Calculated properties

V2Se3 (space group P2_1/m), (0 1 0) surface plane, 11.4 Å thick by DFT-PBEsol => mean nearest-neighbor separation 2.375 angstrom, geometric slab thickness excluding atomic radii 10.61 angstrom, smallest interatomic separation 2.279 angstrom
ordered Ga0.6Al0.4As0.4Sb0.6 (space group I-4m2), (1 0 0) surface plane, 4.2 Å thick by DFT-HSE06 => mean nearest-neighbor separation 2.496 angstrom, smallest interatomic separation 2.385 angstrom
AlPtLu (space group Pnma), (0 0 1) surface plane, 11.5 Å thick by DFT-r2SCAN => mean nearest-neighbor separation 2.618 angstrom, geometric slab thickness excluding atomic radii 10.24 angstrom, smallest interatomic separation 2.529 angstrom
RbFeS2 (space group C2/c), (001) surface, 7.2 Å film by DFT-PBEsol => mean nearest-neighbor separation 2.404 angstrom, geometric slab thickness excluding atomic radii 6.747 angstrom, smallest interatomic separation 2.061 angstrom
Co2Hf3Si4 (space group C2/m), (110) surface, 7.1 Å film by DFT-r2SCAN => mean nearest-neighbor separation 2.347 angstrom, geometric slab thickness excluding atomic radii 5.858 angstrom, smallest interatomic separation 2.161 angstrom
CuPd2Hf (space group P4/mmm), (1 1 0) surface plane, 4.7 Å thick by DFT-r2SCAN => mean nearest-neighbor separation 2.591 angstrom, geometric slab thickness excluding atomic radii 2.378 angstrom, smallest interatomic separation 2.575 angstrom
Mg2Cd3S3Se2 (space group Imm2), (100) surface, 4.2 Å film by DFT-HSE06 => mean nearest-neighbor separation 2.439 angstrom, geometric slab thickness excluding atomic radii 3.607 angstrom, smallest interatomic separation 2.358 angstrom
body-centered cubic V, (0 0 1) surface plane, 7.4 Å thick by DFT-PBEsol => mean nearest-neighbor separation 2.475 angstrom, geometric slab thickness excluding atomic radii 5.558 angstrom, smallest interatomic separation 2.450 angstrom
SnInCu2Pd2 (space group I4mm), (1 0 0) surface plane, 3.8 Å thick by DFT-r2SCAN => mean nearest-neighbor separation 2.584 angstrom, geometric slab thickness excluding atomic radii 2.024 angstrom, smallest interatomic separation 2.493 angstrom
HfO2 (space group C2/m), (100) surface, 10.3 Å film by DFT-r2SCAN => mean nearest-neighbor separation 2.002 angstrom, geometric slab thickness excluding atomic radii 9.543 angstrom, smallest interatomic separation 1.928 angstrom
Sc2S (space group P63/mmc), (10-10) surface, 8.9 Å film by DFT-r2SCAN => mean nearest-neighbor separation 2.560 angstrom, geometric slab thickness excluding atomic radii 7.429 angstrom, smallest interatomic separation 2.487 angstrom
rutile VO2 (space group P42/mnm), (100) surface, 6.8 Å film by DFT-r2SCAN => mean nearest-neighbor separation 1.831 angstrom, geometric slab thickness excluding atomic radii 6.455 angstrom, smallest interatomic separation 1.773 angstrom
MoCo8 (space group I4/mmm), (001) surface, 3.5 Å film by DFT-PBEsol => mean nearest-neighbor separation 2.324 angstrom, geometric slab thickness excluding atomic radii 1.637 angstrom, smallest interatomic separation 2.307 angstrom
SnCsS3 (space group P-1), (1 1 0) surface plane, 7.2 Å thick by DFT-HSE06 => mean nearest-neighbor separation 2.548 angstrom, geometric slab thickness excluding atomic radii 5.968 angstrom, smallest interatomic separation 2.089 angstrom
MgTi2Mo, (110) film, about 9 Å thick (on the ordered crystal's own axes), with Ag for the outermost Mg by DFT-PBEsol => mean nearest-neighbor separation 2.612 angstrom, z_max − z_min of the atomic positions 6.581 angstrom, substituent–host nearest-neighbor distance in the film 2.745 angstrom
Sc2Fe3Si (space group P63/mmc), (10-10) surface, 12.7 Å film by DFT-PBEsol => mean nearest-neighbor separation 2.491 angstrom, geometric slab thickness excluding atomic radii 11.44 angstrom, smallest interatomic separation 2.287 angstrom
ZnNi2Sc (space group P4/mmm), (1 1 0) surface plane, 6.6 Å thick by DFT-r2SCAN => mean nearest-neighbor separation 2.503 angstrom, geometric slab thickness excluding atomic radii 4.731 angstrom, smallest interatomic separation 2.388 angstrom
Pd3Mo (space group I4/mmm), (1 0 0) surface plane, 5.7 Å thick by DFT-r2SCAN => mean nearest-neighbor separation 2.672 angstrom, geometric slab thickness excluding atomic radii 3.875 angstrom, smallest interatomic separation 2.638 angstrom
IrCaO3 (space group Cmcm), (1 1 0) surface plane, 6.0 Å thick by DFT-PBEsol => mean nearest-neighbor separation 1.966 angstrom, geometric slab thickness excluding atomic radii 5.262 angstrom, smallest interatomic separation 1.826 angstrom
Sr5Mg, (10-10) film, about 12 Å thick ({11-20} on the underlying hexagonal axes), with Ca for the outermost Sr by DFT-PBEsol => mean nearest-neighbor separation 3.771 angstrom, z_max − z_min of the atomic positions 9.987 angstrom, substituent–host nearest-neighbor distance in the film 3.592 angstrom
GaCu2Ti3 (space group P4/mmm), (1 1 0) surface plane, 5.9 Å thick by DFT-r2SCAN => mean nearest-neighbor separation 2.626 angstrom, geometric slab thickness excluding atomic radii 4.187 angstrom, smallest interatomic separation 2.506 angstrom
SnZnY2 (space group P2_1/m), (0 1 0) surface plane, 8.4 Å thick by DFT-r2SCAN => mean nearest-neighbor separation 2.851 angstrom, geometric slab thickness excluding atomic radii 6.493 angstrom, smallest interatomic separation 2.703 angstrom
Al3CuRu (space group I4mm), (1 1 0) surface plane, 6.6 Å thick by DFT-r2SCAN => mean nearest-neighbor separation 2.541 angstrom, geometric slab thickness excluding atomic radii 4.615 angstrom, smallest interatomic separation 2.463 angstrom
Mo5W4Ta (space group P4/mmm), (1 1 0) surface plane, 8.9 Å thick by DFT-r2SCAN => mean nearest-neighbor separation 2.660 angstrom, geometric slab thickness excluding atomic radii 6.679 angstrom, smallest interatomic separation 2.628 angstrom
Cd2Hg2SSe3 (space group P3m1), (11-20) surface, 4.3 Å film by DFT-r2SCAN => mean nearest-neighbor separation 2.529 angstrom, geometric slab thickness excluding atomic radii 2.671 angstrom, smallest interatomic separation 2.450 angstrom
Al2O3 (space group C2/c), (0 1 0) surface plane, 8.6 Å thick by DFT-HSE06 => mean nearest-neighbor separation 1.759 angstrom, geometric slab thickness excluding atomic radii 7.322 angstrom, smallest interatomic separation 1.700 angstrom
Zn2CuPd6 (space group Fmmm), (1 0 0) surface plane, 8.0 Å thick by DFT-r2SCAN => mean nearest-neighbor separation 2.557 angstrom, geometric slab thickness excluding atomic radii 6.083 angstrom, smallest interatomic separation 2.534 angstrom
La3Sb (space group Pm-3m), (1 1 1) surface plane, 8.5 Å thick by DFT-r2SCAN => mean nearest-neighbor separation 3.409 angstrom, geometric slab thickness excluding atomic radii 5.741 angstrom, smallest interatomic separation 3.335 angstrom
Sn3La6O2 (space group I4/mmm), (1 0 1) surface plane, 14.3 Å thick by DFT-r2SCAN => mean nearest-neighbor separation 2.697 angstrom, geometric slab thickness excluding atomic radii 13.62 angstrom, smallest interatomic separation 2.382 angstrom
B2PSb (space group R3m), (11-20) surface plane, 5.2 Å thick by DFT-r2SCAN => mean nearest-neighbor separation 1.987 angstrom, geometric slab thickness excluding atomic radii 4.131 angstrom, smallest interatomic separation 1.871 angstrom
CrSCl (space group P3m1), 2D sheet, 2-layer slab by rVV10 => mean nearest-neighbor separation 2.400 angstrom, z_max − z_min of the atomic positions 8.572 angstrom, mean interlayer distance 5.809 angstrom
Sr2In2Al (space group C2/m), (001) surface, 10.5 Å film by DFT-r2SCAN => mean nearest-neighbor separation 3.074 angstrom, geometric slab thickness excluding atomic radii 8.474 angstrom, smallest interatomic separation 2.822 angstrom